Computed values

DFT-HSE06 run on HfPd2O6 (P-31m) finished: calculated smallest valence-to-conduction band gap at the same k-point = 2.941 eV, shear modulus (VRH average) = 109.1 GPa, Hill Young's modulus E_H = 283.4 GPa, elastic stiffness coefficient c11 = 395.6 GPa, elastic stiffness coefficient c12 = 180.0 GPa, elastic stiffness coefficient c13 = 186.2 GPa
DFT-r2SCAN run on Cu₃Ga₅Ru (I4̄m2), at p = 20 GPa finished: reflectivity at 589 nm = 59.20 %, real part of the complex refractive index at 589 nm = 3.172, extinction coefficient at 589 nm = 3.700, real part of the complex refractive index at 193 nm = 1.173, extinction coefficient at 193 nm = 2.110
MEAM (force field) run on Al₅Ni₄Ti (P4/mmm) (remark: doubtful: it relaxed to a cell whose proportions differ from the given one's by over 8%) finished: elastic stiffness coefficient c44 = 104.7 GPa, ν (Hill average) = 0.282, longitudinal wave speed c_L in a polycrystal = 6.957 km/s, isotropic aggregate V_S = 3.831 km/s, elastic-constant Debye temperature T_D = 541.3 K
MACE-MPA-0 (machine-learned potential) run on Al₄FeIr₂ (I4/mmm), at the lattice parameters of FeCo₂Al₄ finished: elastic stiffness coefficient c44 = 158.0 GPa, ν (Hill average) = 0.302, longitudinal wave speed c_L in a polycrystal = 7.137 km/s, isotropic aggregate V_S = 3.800 km/s, elastic-constant Debye temperature T_D = 537.5 K